A neutral missing Ge atom (V_Ge) in Ba2SnGe [P21/m, No. 11] (32-atom supercell) was studied in rev-vdW-DF2, where its density of states within about 0.4 eV of the Fermi level equals 0.580 states/eV per atom. A neutral missing Ni atom (V_Ni) in Zr4NiSn [P4/mcc, No. 124] (24-atom supercell) was studied in PBEsol, where its density of states within about 0.4 eV of the Fermi level equals 1.167 states/eV per atom. Within PBEsol, Cs substituting for Ba (Cs_Ba) in Ba2SrAu [P4/mmm, No. 123] (1 of 16 replaced) is found to have a density of states within about 0.4 eV of the Fermi level of 1.028 states/eV per atom. Within PBEsol, Li substituting for Ga in Zr4GaSi [I422] (1 in 4) is found to have a density of states within about 0.4 eV of the Fermi level of 0.902 states/eV per atom. C substituting for B (C_B) in Mg2B [P-3m1, No. 164] (1 of 18 replaced) was studied in r²SCAN+SOC, where its density of states within about 0.4 eV of the Fermi level equals 0.278 states/eV per atom. Ni substituting for Si in Ru2Si [Pnma] (1 in 8) was studied in TASK, where its density of states within about 0.4 eV of the Fermi level equals 0.812 states/eV per atom. Within r²SCAN, Y5ZrN6 [C2/m] is found to have a density of states within about 0.4 eV of the Fermi level of 0.125 states/eV per atom. W3Mo5 [Im-3m] was studied in rev-vdW-DF2, where its density of states within about 0.4 eV of the Fermi level equals 0.611 states/eV per atom. Within HSE06, a two-dimensional structure of Ta2CS2 (tantalum carbosulfide) is found to have a density of states within about 0.4 eV of the Fermi level of 0.222 states/eV per atom. Vanadium substituting for Ta in HfTaSnSe6 [P3m1, No. 156] (1 of 4 replaced) was studied in rev-vdW-DF2 (remark: doubtful: the average over energy may be far from the value at the Fermi level itself, and can even change the other way), where its density of states within about 0.4 eV of the Fermi level equals 0.256 states/eV per atom and its spin polarisation near the Fermi level equals 22.38 %. Ni2AuAgSn4 [C2/m] was studied in PBEsol, where its density of states within about 0.4 eV of the Fermi level equals 0.449 states/eV per atom. BaPd6Sb4 [P-6m2, No. 187] was studied in r²SCAN+SOC, where its density of states within about 0.4 eV of the Fermi level equals 0.464 states/eV per atom.